Calculated properties

Within GGA-PBEsol, the Pb_Ga defect (8-fold site) in Ga3Pt4YLa2 (C222) (1 of 9 replaced) is found to have a substitution energy E_sub of 0.39 eV.
The neutral Vac_Co defect (site 3 of 3) in Co4WTi (P-6m2) (36-site supercell, all Δμ = 0 relative to the elemental phases) was studied in r²SCAN (remark: doubtful: it includes the strain energy of another functional's geometry), where its formation energy equals 1.30 eV.
The neutral Se_Sn defect in a sheet of SnMnSe4 (36-atom simulation cell) was studied in DFT-LDA, where its electron work function equals 5.61 eV.
the (110) InPd8 surface (I4/mmm) (17.6 Å thick layer) was studied in DFT-LDA, where its electron work function equals 5.32 eV.
Within GGA-PBEsol, PbTi2O5 (Pmmn) (remark: without LO-TO splitting) is found to have a highest optical phonon frequency at Γ of 858 cm⁻¹.
Hf substituting for W in WAlO4 (C2/m) (1 in 8) was studied in r2SCAN+SOC, where its substitution energy E_sub equals -3.58 eV.
the (010) In2Ni2Ca surface (C2/m) (7.9 Å thick layer) was studied in HSE12s, where its theoretical E_gap equals 0.00 eV.
Within r²SCAN, the Pb_Sn defect in SnCuPd2 (P4/mmm) (12.5% Pb-doped) is found to have a cell parameter a of 4.036 angstrom, a c of 3.801 angstrom, a mean dopant-site bond length (CN = 12) of 2.837 angstrom and a volume change per atom of 0.785 %.
Within SOGGA, SnSr2Ba3S6 (C2) is found to have a formation enthalpy of -1.81 eV per atom.
A neutral Ge vacancy (site 1 of 4) in Ge3C2 (I-4m2) (50-atom cell, Ge-rich) was studied in r²SCAN, where its formation energy equals 4.57 eV.
the (001) HfEuS3 surface (Pnma) (12.9 Å thick layer) was studied in GGA-PBEsol, where its surface formation energy equals 0.77 J/m2.
Within PBEsol+D3(BJ), RbSrCl2Br (P4/mbm) is found to have an average electron effective mass of 0.40 mₑ.
Within r²SCAN, Ge substituting for As (site 4 of 4) in InGa6As7 (I-4m2) (1 in 35) is found to have a theoretical maximum gap around the Fermi energy of 0.583 eV and a theoretical energy gap between occupied and unoccupied states of 0.000 eV.
A neutral W vacancy (site 3 of 3) in TaW3Se7Te (P3m1) (48-atom cell) was studied in r²SCAN, where its DOS near E_F (about ±0.4 eV) equals 0.427 states/eV per atom.
Within MGGAC, the (100) tetragonal AgCsCl2 surface (9.9 Å thick layer) is found to have an ionisation energy of 5.72 eV.
A neutral vanadium antisite on the Ir site in AlIrV6 (Pm-3) (32-site supercell, all Δμ = 0 relative to the elemental phases) was studied in PET-OMAD-S (machine-learned potential), where its formation energy equals 2.36 eV.
the (110) WBaN3 surface (C2/m) (14.9 Å thick layer) was studied in optB88-vdW, where its ionisation energy equals 2.80 eV.
Within PET-MAD-S 1.6 (machine-learned potential), the Zr_Y defect in CrB-type YSi (Cmcm) (1 of 16 replaced) is found to have a substitution energy E_sub of 0.29 eV.
Within r²SCAN, RhMnP (Pnma) is found to have a DOS near E_F (about ±0.4 eV) of 0.371 states/eV per atom, a degree of spin polarisation around E_F of -11.73 %, a modulus of rigidity (Hill average) of 70.41 GPa, a modulus of elasticity (Hill average) of 183.5 GPa, a largest atomic spin magnetic moment of 3.652 μB and a VRH Poisson's ratio of 0.303.
Within HSE, the (001) IrFe2 surface (Cmcm) (10.1 Å thick layer) (remark: not the ground state) is found to have a magnetic moment per atom of 2.32 Bohr magnetons per atom.
Within rSCAN, the Pt_Au defect in NiAuSb (F-43m) (1 of 8 replaced) (remark: doubtful: it includes the strain energy of another functional's geometry) is found to have a substitution energy E_sub of -0.32 eV.
Ga2Rh4FeAg (P4/mmm) was studied in PBEsol+DMFT, where its max. long-lived d moment (PM state) equals 2.981 μB and its largest instantaneous d-electron local moment equals 3.120 μB.
Within r²SCAN, the Nb_Ir defect (site 1 of 2) in IrTa (Pmma) (1 of 12 replaced) is found to have a DOS near E_F (about ±0.4 eV) of 0.740 states/eV per atom.
Within WC, Sn3Hg2CdAg6S6Se6 (P1) (remark: doubtful: it includes the strain energy of another functional's geometry) is found to have a formation enthalpy of -0.22 eV per atom.